DFT results

crystal & symmetry & system & theory & remark & result \\
\hline
LuCuAl (101̄0) surface & P6̄2m, No. 189 & t_film = 6.0 Å & BEEF-vdW & doubtful & density of states within about 0.2 eV of the Fermi level 0.947 states/eV per atom \\
CsRbHgTe & F4̄3m, No. 216 & As_Te, 1 of 8 replaced & HSE & - & net spin moment of the cell 1 μB \\
HfZr3P4 & P3m1 & neutral P vacancy (site 3 of 4), 32-atom cell & r²SCAN & - & density of states within about 0.4 eV of the Fermi level 0.398 states/eV per atom \\
Cs₂SnBrI₃ & Immm, No. 71 & - & GGA-PBEsol & - & transverse speed of sound in a polycrystal 1.102 km/s; elastic Debye temperature 101.3 K \\
BaCaN₄ & C2, No. 5 & - & DFT-LDA & - & density of states within about 0.4 eV of the Fermi level 0.470 states/eV per atom \\
Au₄Zn & R3̄m, No. 166 & - & MACE-MPA-0 (machine-learned potential) & - & volume 17.5 Å³ per atom \\
NiSi & Pmmn, No. 59 & In_Si, 1 of 16 replaced & r²SCAN & - & lattice constant a 3.286 Å; lattice constant b 3.009 Å; lattice constant c 4.711 Å; mean distance from the doped site to its 6 nearest neighbours 2.511 Å; change in volume per atom 2.964 % \\
RhCo₂Ni₃Al₆ & Amm2, No. 38 & Fe_Co (site 2 of 2), 1 of 4 replaced & SevenNet-0 (machine-learned potential) & - & substitution energy 0.32 eV \\